We ran r2SCAN on Sc2Ag2GeO6 [C2/m, no. 12] and found that its stiffness coefficient c11 is 229 GPa, its stiffness coefficient c12 is 70.7 GPa, its stiffness coefficient c13 is 43.6 GPa, its stiffness coefficient c22 is 227 GPa, its stiffness coefficient c23 is 44.8 GPa and its stiffness coefficient c33 is 237 GPa.

We ran r²SCAN+U on MnCa6O8 [Fm-3m, no. 225] and found that its stiffness coefficient c11 is 229 GPa, its stiffness coefficient c12 is 59.6 GPa and its stiffness coefficient c44 is 71.6 GPa.

When La6SiP2S3 [C2/m, no. 12] is calculated with r²SCAN+rVV10, the stiffness coefficient c46 is -10.0 GPa.

We ran r2SCAN on KPrS2O8 [P-1, no. 2] and found that its stiffness coefficient c44 is 33.8 GPa, its stiffness coefficient c55 is 32.0 GPa, its stiffness coefficient c66 is 29.8 GPa, its stiffness coefficient c14 is -9.4 GPa, its stiffness coefficient c15 is 1.3 GPa and its stiffness coefficient c16 is -3.2 GPa.

We ran r2SCAN on Y7LuO12 [I212121, no. 24] and found that its stiffness coefficient c44 is 75.0 GPa, its stiffness coefficient c55 is 75.6 GPa and its stiffness coefficient c66 is 76.0 GPa.

When GaPO3Se [P1, no. 1] is calculated with r2SCAN, the stiffness coefficient c24 is -4.8 GPa, the stiffness coefficient c25 is -0.2 GPa, the stiffness coefficient c26 is 0.8 GPa, the stiffness coefficient c34 is 10.7 GPa, the stiffness coefficient c35 is 2.2 GPa and the stiffness coefficient c36 is 2.7 GPa.

We ran r2SCAN on Ga2Co3Ge [Cmmm, no. 65] and found that its stiffness coefficient c11 is 302 GPa, its stiffness coefficient c12 is 113 GPa, its stiffness coefficient c13 is 145 GPa, its stiffness coefficient c22 is 295 GPa, its stiffness coefficient c23 is 145 GPa and its stiffness coefficient c33 is 271 GPa.

We ran r2SCAN on Al2Ni3Sc [P6/mmm, no. 191] and found that its stiffness coefficient c11 is 265 GPa, its stiffness coefficient c12 is 64.6 GPa, its stiffness coefficient c13 is 89.4 GPa, its stiffness coefficient c33 is 292 GPa and its stiffness coefficient c44 is 85.1 GPa.

When VAl2GaO6 [R3, no. 146] is calculated with r²SCAN+U, the stiffness coefficient c15 is -1.3 GPa.

We ran r²SCAN+rVV10 on Re2Hg5O10 [P21/c, no. 14] and found that its stiffness coefficient c11 is 59.9 GPa, its stiffness coefficient c12 is 43.8 GPa, its stiffness coefficient c13 is 35.0 GPa, its stiffness coefficient c22 is 101 GPa, its stiffness coefficient c23 is 35.2 GPa and its stiffness coefficient c33 is 41.8 GPa.

When Zn4AuBa5 [P4/mmm, no. 123] is calculated with r2SCAN, the stiffness coefficient c11 is 43.9 GPa, the stiffness coefficient c12 is 16.0 GPa, the stiffness coefficient c13 is 15.0 GPa, the stiffness coefficient c33 is 43.1 GPa, the stiffness coefficient c44 is 15.5 GPa and the stiffness coefficient c66 is 17.0 GPa.

We ran r2SCAN on Al5Ni4La2 [Fmmm, no. 69] and found that its stiffness coefficient c44 is 70.1 GPa, its stiffness coefficient c55 is 66.0 GPa and its stiffness coefficient c66 is 51.2 GPa.

When SiH3I [P21/c, no. 14] is calculated with r²SCAN+rVV10, the stiffness coefficient c11 is 12.4 GPa, the stiffness coefficient c12 is 3.3 GPa, the stiffness coefficient c13 is 6.7 GPa, the stiffness coefficient c22 is 15.3 GPa, the stiffness coefficient c23 is 5.8 GPa and the stiffness coefficient c33 is 12.6 GPa.

When Sr2PdH6 [I4/mmm] is calculated with r2SCAN, the stiffness coefficient c11 is 121 GPa, the stiffness coefficient c12 is 35.9 GPa, the stiffness coefficient c13 is 32.0 GPa, the stiffness coefficient c33 is 90.8 GPa, the stiffness coefficient c44 is 43.7 GPa and the stiffness coefficient c66 is 33.8 GPa.

We ran r2SCAN on Zr2Pd3Au4 [C2/m] and found that its stiffness coefficient c44 is 62.6 GPa, its stiffness coefficient c55 is 45.7 GPa, its stiffness coefficient c66 is 76.6 GPa, its stiffness coefficient c15 is 15.5 GPa, its stiffness coefficient c25 is -3.5 GPa and its stiffness coefficient c35 is -10.6 GPa.

We ran r2SCAN on Pt6RhMn [Fm-3m, no. 225] and found that its stiffness coefficient c11 is 341 GPa, its stiffness coefficient c12 is 205 GPa and its stiffness coefficient c44 is 106 GPa.